Simulation summary

spinel cadmium chromium sulfide (space group #227), at the r2SCAN-D3 optimized geometry
functional: HSE06
remark: on the structure from r²SCAN+D3
high-frequency dielectric constant ε_∞: 7.33
measured: electronic permittivity 7.84 (spinel, 300 K)

bismuthinite (bismuth(III) sulfide)
functional: revPBE
remark: it relaxed far from the starting structure
high-frequency dielectric constant ε_∞: 7.13
measured: electronic permittivity 10.9 (orthorhombic)